Simulation summary

Compound  Space group  Functional  Remark  Relative energy vs. Pna21 ordering [meV per atom]
zinc tin nitride (ZnSnN2)  Cm  r²SCAN+rVV10  doubtful: it includes the strain energy of another functional's geometry  121.4